gas-phase ion-pair formation e⁻ + HfCp(OH)2 → HfCp(OH)⁺ + OH⁻ + e⁻ by CCSD(T)//ωB97X-D3(BJ) (remark: not checked against measurements) -> thermodynamic threshold energy at 0 K 9.85 eV
the gas-phase dissociative electron attachment e⁻ + PdCl2(cod) → PdCl2⁻ + cod, cod: 1,5-cyclooctadiene by ωB97M-V//ωB97X-D3(BJ) (remark: not checked against measurements; far from the other functionals) -> thermodynamic threshold energy at 0 K -1.58 eV
reaction MoF₅(NiPr₂)(g) + e⁻ → MoF₅⁺(g) + NiPr₂(g) + 2e⁻ by B2GP-PLYP-D3(BJ)//ωB97X-D3(BJ) (remark: not checked against measurements) -> thermodynamic threshold energy at 0 K 12.36 eV
the gas-phase dissociative ionization e⁻ + MoO(NMe2)2 → MoO(NMe2) + NMe2⁺ (rearranged) + 2 e⁻ by ωB97M-V//ωB97X-D3(BJ) (remark: not checked against measurements) -> thermodynamic threshold energy at 0 K 9.05 eV
gas-phase ion-pair formation e⁻ + LaCl2(NHtBu) → LaCl(NHtBu)⁺ + Cl⁻ + e⁻ by r²SCAN-D4//ωB97X-D3(BJ) (remark: not checked against measurements) -> thermodynamic threshold energy at 0 K 6.80 eV
the gas-phase dissociative ionization e⁻ + VH(OEt)3 → VH(OEt)2⁺ + OEt + 2 e⁻ by B2GP-PLYP-D3(BJ)//ωB97X-D3(BJ) (remark: not checked against measurements; a structure keeps a stray imaginary mode) -> thermodynamic threshold energy at 0 K 10.57 eV
gas-phase dissociative ionization e⁻ + Fe(CO)₃(py) → Fe(CO)₃ + pyridine⁺ + 2 e⁻, py: pyridine by r²SCAN-D4//ωB97X-D3(BJ) (remark: not checked against measurements) -> thermodynamic threshold energy at 0 K 10.34 eV
gas-phase ion-pair formation e⁻ + ZnMe(SiMe3) → ZnMe⁻ + SiMe3⁺ + e⁻ by CCSD(T)//ωB97X-D3(BJ) (remark: not checked against measurements) -> thermodynamic threshold energy at 0 K 8.41 eV
gas-phase dissociative ionization e⁻ + RuH(hfac)(CO)2 → RuH(hfac)(CO)⁺ + CO + 2 e⁻, hfac: hexafluoroacetylacetonato by ωB97M-V//ωB97X-D3(BJ) (remark: not checked against measurements; far from the other functionals) -> thermodynamic threshold energy at 0 K 10.65 eV
gas-phase dissociative ionization e⁻ + Y(NEtMe)2(OH) → Y(NEtMe)(OH) + NEtMe⁺ (rearranged) + 2 e⁻ by ωB97M-V//ωB97X-D3(BJ) (remark: not checked against measurements) -> thermodynamic threshold energy at 0 K 8.72 eV
gas-phase dissociative ionization e⁻ + SiF3(SMe) → SiF3 + SMe⁺ (rearranged) + 2 e⁻ by CCSD(T)//ωB97X-D3(BJ) (remark: not checked against measurements) -> thermodynamic threshold energy at 0 K 11.90 eV
gas-phase dissociative ionization e⁻ + Co(CO)2(NO)(PMe3) → Co(CO)2(NO) + PMe3⁺ + 2 e⁻ by ωB97M-V//ωB97X-D3(BJ) (remark: not checked against measurements; spin-contaminated) -> thermodynamic threshold energy at 0 K 9.37 eV
gas-phase dissociative ionization e⁻ + Ru(CO)₄(py) → Ru(CO)₄ + pyridine⁺ + 2 e⁻, py: pyridine by r²SCAN-D4//ωB97X-D3(BJ) (remark: not checked against measurements) -> thermodynamic threshold energy at 0 K 9.96 eV
gas-phase electron-impact dissociative ionization of Ru(allyl)I(CO) to RuI(CO) + allyl⁺ + 2 e⁻ by CCSD(T)//ωB97X-D3(BJ) (remark: not checked against measurements; some of this molecule's thresholds have a large triples correction; a ground state's spin is unsure) -> thermodynamic threshold energy at 0 K 11.62 eV
the gas-phase dissociative ionization e⁻ + Ti(OMe)3(OSiMe3) → Ti(OMe)3 + OSiMe3⁺ (rearranged) + 2 e⁻ by PBE0-D3(BJ)//ωB97X-D3(BJ) (remark: not checked against measurements) -> thermodynamic threshold energy at 0 K 10.70 eV
the gas-phase dissociative electron attachment e⁻ + LaH(OiPr)2 → LaH(OiPr) + OiPr⁻ by B2GP-PLYP-D3(BJ)//ωB97X-D3(BJ) (remark: not checked against measurements) -> thermodynamic threshold energy at 0 K 3.11 eV
gas-phase dissociative ionization e⁻ + MgCl(SMe) → MgCl + SMe⁺ (rearranged) + 2 e⁻ by B2GP-PLYP-D3(BJ)//ωB97X-D3(BJ) (remark: not checked against measurements) -> thermodynamic threshold energy at 0 K 11.02 eV
gas-phase dissociative ionization e⁻ + Sc(NMe2)3 → Sc(NMe2)2⁺ + NMe2 + 2 e⁻ by B2GP-PLYP-D3(BJ)//ωB97X-D3(BJ) (remark: not checked against measurements) -> thermodynamic threshold energy at 0 K 9.09 eV
gas-phase dissociative electron attachment e⁻ + Sc(NH2)(NEtMe)2 → Sc(NH2)(NEtMe) + NEtMe⁻ by PBE0-D3(BJ)//ωB97X-D3(BJ) (remark: not checked against measurements) -> thermodynamic threshold energy at 0 K 3.07 eV
polar dissociation of an isolated Nb(CF₃)Cl₄ molecule by electron impact to isomerized Nb(CF₃)Cl₃⁺ and Cl⁻ by ωB97M-V//ωB97X-D3(BJ) (remark: not checked against measurements) -> thermodynamic threshold energy at 0 K 7.60 eV
gas-phase dissociative ionization e⁻ + V(tBu)Cl₃ → VCl₃ + tBu⁺ + 2 e⁻ by ωB97M-V//ωB97X-D3(BJ) (remark: not checked against measurements) -> thermodynamic threshold energy at 0 K 8.18 eV
gas-phase ion-pair formation e⁻ + MnCp(CO)2(PF3) → Mn(CO)2(PF3)⁺ + Cp⁻ + e⁻ by PBE0-D3(BJ)//ωB97X-D3(BJ) (remark: not checked against measurements; the double hybrid and the other functionals disagree) -> thermodynamic threshold energy at 0 K 9.46 eV
gas-phase dissociative ionization e⁻ + W(CO)₄(py) → W(CO)₄ + pyridine⁺ + 2 e⁻, py: pyridine by r²SCAN-D4//ωB97X-D3(BJ) (remark: not checked against measurements) -> thermodynamic threshold energy at 0 K 10.63 eV
the gas-phase ion-pair formation e⁻ + Cu(Me-amd)2 → Cu(Me-amd)⁺ + Me-amd⁻ + e⁻, Me-amd: N,N'-dimethylacetamidinato by B2GP-PLYP-D3(BJ)//ωB97X-D3(BJ) (remark: not checked against measurements) -> thermodynamic threshold energy at 0 K 7.59 eV
gas-phase ion-pair formation e⁻ + ZrF3(NMe2) → ZrF3⁻ + NMe2⁺ (rearranged) + e⁻ by ωB97M-V//ωB97X-D3(BJ) (remark: not checked against measurements) -> thermodynamic threshold energy at 0 K 8.59 eV
the gas-phase dissociative electron attachment e⁻ + VH(vinyl)3 → VH(vinyl)2 + C2H3⁻ by B2GP-PLYP-D3(BJ)//ωB97X-D3(BJ) (remark: not checked against measurements) -> thermodynamic threshold energy at 0 K 1.76 eV
gas-phase ion-pair formation e⁻ + CoEt(CO)4 → CoEt(CO)3⁻ (rearranged) + CO⁺ + e⁻ by PBE0-D3(BJ)//ωB97X-D3(BJ) (remark: not checked against measurements; the double hybrid and the other functionals disagree) -> thermodynamic threshold energy at 0 K 13.63 eV
gas-phase ion-pair formation e⁻ + Ti(NMe2)3(O2CH) → Ti(NMe2)3⁺ + O2CH⁻ + e⁻ by r²SCAN-D4//ωB97X-D3(BJ) (remark: not checked against measurements) -> thermodynamic threshold energy at 0 K 7.10 eV
gas-phase dissociative electron attachment e⁻ + Ni(CO)2(NCMe) → Ni(CO)(NCMe)⁻ (rearranged) + CO, NCMe: acetonitrile by CCSD(T)//ωB97X-D3(BJ) (remark: not checked against measurements; some of this molecule's thresholds have a large triples correction; spin-contaminated) -> thermodynamic threshold energy at 0 K 0.91 eV
gas-phase dissociative ionization e⁻ + FeCpEt(CO)2 → FeCp(CO)2⁺ + C2H5 + 2 e⁻ by PBE0-D3(BJ)//ωB97X-D3(BJ) (remark: not checked against measurements) -> thermodynamic threshold energy at 0 K 8.52 eV
gas-phase dissociative electron attachment e⁻ + As(NH2)(NHtBu)2 → As(NH2)(NHtBu)⁻ + NHtBu by r²SCAN-D4//ωB97X-D3(BJ) (remark: not checked against measurements) -> thermodynamic threshold energy at 0 K 1.85 eV
gas-phase dissociative ionization e⁻ + ScCl2(NEtMe) → ScCl(NEtMe) + Cl⁺ + 2 e⁻ by CCSD(T)//ωB97X-D3(BJ) (remark: not checked against measurements) -> thermodynamic threshold energy at 0 K 18.32 eV